Simulation summary

r2SCAN+U predicts that Ni3V2O8 (space group Cmce, orthorhombic) has a compression modulus of 142 GPa. In experiments on it, the bulk modulus is 139 GPa (kagome staircase, orthorhombic, 298 K, third-order Birch-Murnaghan fit, hydrostatic data up to 7.6 GPa, synchrotron powder XRD). BEEF-vdW, on RPBE's structures predicts that the Zr12Si8SeS3 (001) surface (space group P2_1/m, monoclinic) has an adsorption energy ΔE_O calculated with the BEEF-vdW functional of -0.31 eV. r²SCAN predicts that Ba8Bi3AsSe2 (space group P2_1/m, monoclinic) has a ρ of 5.48 g/cm^3, an energy above the convex hull of competing phases of 41 meV/atom and an atomization energy per atom of 3.73 eV/atom. HSE gives (H3O)UO2(HSeO3)(SeO4) (space group P2_1/c, monoclinic) a calculated bandgap of 4.50 eV. r2SCAN+rVV10 predicts that La3AlO (space group Pm-3m, cubic) has a shear modulus G of 42 GPa and a modulus of elasticity of 106 GPa. vdW-DF-cx predicts that Rb2La2S3 (space group R-3m, rhombohedral) has a mean atomic volume of 33.6 Å³ per atom. r2SCAN+rVV10 predicts that WTeSe (space group R3m, rhombohedral) has a ρ of 9.38 g/cm^3 and an energy above the convex hull of competing phases of 47 meV/atom. r²SCAN gives MgB2C2 (space group Cmce, orthorhombic) a compression modulus of 166 GPa. r2SCAN+rVV10 gives BiIrS3 (space group Pnma) an E_f of -0.49 eV/atom. r²SCAN predicts that Li2CuAsS4 (space group I-4, tetragonal) has a ρ of 2.97 g/cm^3, an energy above the convex hull of competing phases of 8 meV/atom and an atomization energy per atom of 3.45 eV/atom. r²SCAN gives the Sc2Zr2N3 (31-1) surface (space group C2/m, monoclinic) a work function Φ of 2.90 eV. r²SCAN predicts that YbPtZnGa (space group Pnma) has a mean atomic volume of 18.3 Å³ per atom. r²SCAN predicts that MgNb12InSi4C6 (space group P-6, hexagonal) has an E_f of -0.54 eV/atom. PBE0 predicts that Tl11AuPa4F32 (space group P1) has a calculated smallest direct gap of 4.77 eV, a ρ of 6.79 g/cm^3 and an energy above the convex hull of competing phases of 25 meV/atom. r²SCAN predicts that Ta3WCo12 (space group Im-3m, cubic) has a shear modulus G of 108 GPa and a modulus of elasticity of 284 GPa. HSEsol predicts that Cs15AgPd8I16Cl32 (space group C2, monoclinic) has a ρ of 4.30 g/cm^3 and an energy above the convex hull of competing phases of 11 meV/atom.